DFT results

We ran DFT-r2SCAN on Ca on Al's site next to Ge on Al's site in wurtzite AlN (space group P63mc) (charge 0) and found that its Bader atomic charge at a single Al site (distance to defect centre: 3.5 Å) is 2.41 e, its Bader atomic charge at a single N site (distance to defect centre: 3.6 Å) is -2.32 e, its avg. Bader charge (4 Al sites, 4.1 Å from defect center) is 2.41 e, its Bader atomic charge at a single Al site (distance to defect centre: 4.2 Å) is 2.41 e and its avg. Bader charge (2 Al sites, 4.7 Å from defect center) is 2.41 e.

We ran r2SCAN on r2SCAN+rVV10 geometries on an Al atom (bonded to O and 2 C, and to O of the surface) of intact adsorbed AlMe2(OiPr) on bare α-quartz SiO2(0001), closed by siloxane bridges (coverage 0.70 per nm²) and found that its Bader effective charge of aluminum in the ground state is 2.34 e, its Al Bader charge (core-hole state, incl. hole charge) is 2.52 e and its extra electrons in the adsorbate's Bader volumes with the core hole relative to the ground state (overestimate of charge transfer) is 0.14.

We ran r2SCAN on r2SCAN+rVV10 geometries on an Al atom (in C4H10AlO; bonded to O and C, and to 3 O of the surface) of the adsorbed product of the step O-H* + AlMe2(OiPr) → O-AlMe(OiPr)* + CH4 on chlorinated α-Al2O3(0001), with 5.1 terminal Cl and 5.1 bridging OH per nm² (coverage 0.73 per nm²) (remark: the product may have lower forms) and found that its Bader effective charge of aluminum in the ground state is 2.40 e, its Al Bader charge (core-hole state, incl. hole charge) is 2.65 e and its extra electrons in the adsorbate's Bader volumes with the core hole relative to the ground state (overestimate of charge transfer) is 0.35.

When an Al atom (in AlCl2; bonded to 2 Cl, and to 2 O of the surface) of the adsorbed product of the step O-H* + AlCl3 → O-AlCl2* + HCl on hydroxylated hexagonal La2O3(0001) (10.0 OH/nm²) (coverage 0.83 × 10¹⁴ cm⁻²) is calculated with r2SCAN on r2SCAN+rVV10 geometries (remark: one of several forms of this termination; the surface is metastable, as it has a lower form; the product may have lower forms), the Bader effective charge of aluminum in the ground state is 2.43 e.

We ran DFT-r2SCAN on Al on Si's site next to O on N's site in Si2N2O (space group Cmc21) (charge 0, atom: Al with 2 O at 1.69 to 1.88 Å and 2 N at 1.80 to 1.81 Å, part of the defect) and found that its ground-state partial charge on aluminum from Bader analysis is 2.45 e.

When Al3Ti (space group I4/mmm) (D0₂₂ phase) is calculated with DFT-r2SCAN, the aluminum (Al) Bader charge on the site next to 8 Al and 4 Ti is -0.30 e.

When vacancy-mediated migration of Al in RhSi (space group Pnma) (Si sublattice, paired with V_Si, lattice parameters b < a < c) is calculated with DFT-r2SCAN, the QTAIM charge of Al in the ground-state configuration is 2.08 e, the μ(Al) in the lowest-energy state is 0 μ_B, the ground-state relaxation volume is -2.4 Å3, the shortest Al-Rh distance in the lowest-energy state is 2.46 angstrom and the shortest Al-Si distance in the lowest-energy state is 2.67 angstrom.

We ran DFT-r2SCAN on Al_{Ga}-Be_{Ga} in α-GaN (charge -1, atom: Al with 4 N at 1.88 to 1.93 Å, part of the defect) and found that its ground-state partial charge on aluminum from Bader analysis is 2.41 e.

We ran r2SCAN on r2SCAN+rVV10 geometries on an Al atom (bonded to C and 2 Cl, and to 2 O of the surface) of intact adsorbed AlMeCl2 on amorphous HfO2 with a surface OH density of 6.7 nm⁻² (coverage 0.84 × 10¹⁴ cm⁻²) (remark: one small patch, and a learned potential made the glass; partly dissociated, with a bond stretched by over 18%) and found that its Bader effective charge of aluminum in the ground state is 2.40 e, its Al Bader charge (core-hole state, incl. hole charge) is 2.59 e and its extra electrons in the adsorbate's Bader volumes with the core hole relative to the ground state (overestimate of charge transfer) is 0.26.

We ran r2SCAN on r2SCAN+rVV10 geometries on a surface Al atom (bonded to 7 Al, and to Cl and Ta of the adsorbate; 0.3 Å above the adsorbate-free surface's top heavy atom) beside the adsorbed product of the step TaCl5 → TaCl4* + Cl* on bare Al(111) (coverage 0.91 per nm²) (remark: the product may have lower forms) and found that its Bader effective charge of aluminum in the ground state is 0.69 e and its Al Bader charge (core-hole state, incl. hole charge) is -0.57 e.

We ran DFT-r2SCAN on aluminum interstitial in amorphous GeS2 (0 charge state, average over supercells) (remark: a learned potential made the glass; charge or spin leaves the guest in some cells; the guest binds to a flaw of the glass in some cells) and found that its Bader charge on the aluminum (Al) atom before migration is 2.35 e, its net spin moment at the initial site of the migration path is 1 μ_B, its nearest-neighbour distance of Al in the initial state of migration is 2.21 angstrom and its glass strain energy at the initial minimum of the migration path is 3.46 eV.